the gas-phase dissociation SiMeF2 → SiMeF + F by ωB97M-V//ωB97X-D3(BJ) (remark: not checked against measurements) → energy required to break the bond at T = 0 K 5.02 eV
gas-phase dissociation HfCl3(NHMe) → HfCl3 + NHMe by CCSD(T)//ωB97X-D3(BJ) (remark: not checked against measurements) → energy required to break the bond at T = 0 K 4.44 eV
gas-phase dissociation HfMe(NMe2)2 → Hf(NMe2)2 + CH3 by r2SCAN-D4//ωB97X-D3(BJ) (remark: not checked against measurements) → energy required to break the bond at T = 0 K 3.18 eV
splitting of a free PdH2 molecule into neutral PdH and H fragments by r2SCAN-D4//ωB97X-D3(BJ) (remark: not checked against measurements; a species has a lower, rearranged form) → energy required to break the bond at T = 0 K 1.35 eV
splitting of a free OsOCl2 molecule into neutral OsOCl and Cl fragments by PBE0-D3(BJ)//ωB97X-D3(BJ) (remark: not checked against measurements; includes a large, rough spin-orbit shift) → energy required to break the bond at T = 0 K 3.79 eV
gas-phase dissociation SiMe2(OSiMe3)2 → CH3Si(O)(CH3)OSi(CH3)3 + SiMe3, parent molecule: octamethyltrisiloxane by B2GP-PLYP-D3(BJ)//ωB97X-D3(BJ) (remark: not checked against measurements) → energy required to break the bond at T = 0 K 5.96 eV
splitting of a free CrO2F molecule into neutral CrOF and O fragments by B2GP-PLYP-D3(BJ)//ωB97X-D3(BJ) (remark: not checked against measurements; spin-contaminated) → energy required to break the bond at T = 0 K 3.65 eV
the gas-phase dissociation tBu-dad → (CH3)3CNCHCNC(CH3)3 + H, parent molecule: 1,4-di-tert-butyl-1,4-diazabutadiene by B2GP-PLYP-D3(BJ)//ωB97X-D3(BJ) (remark: not checked against measurements) → energy required to break the bond at T = 0 K 3.98 eV
gas-phase dissociation Si(CH2SiMe3)F3 → SiF3 + CH2SiMe3 by ωB97M-V//ωB97X-D3(BJ) (remark: not checked against measurements) → energy required to break the bond at T = 0 K 4.50 eV
gas-phase dissociation Rh(MeCp)(C4H6) → Rh(MeCp) + 1,3-C4H6, ligand: butadiene by ωB97M-V//ωB97X-D3(BJ) (remark: not checked against measurements) → energy required to break the bond at T = 0 K 3.13 eV
gas-phase dissociation Mo(iPrCp)2H → Mo(iPrCp)H + iPrCp by PBE0-D3(BJ)//ωB97X-D3(BJ) (remark: not checked against measurements; a ground state's spin is unsure) → energy required to break the bond at T = 0 K 4.92 eV
vapor-phase Cu(CO)3 splitting into neutral Cu(CO)2 and CO fragments by B2GP-PLYP-D3(BJ)//ωB97X-D3(BJ) (remark: not checked against measurements) → energy required to break the bond at T = 0 K 1.06 eV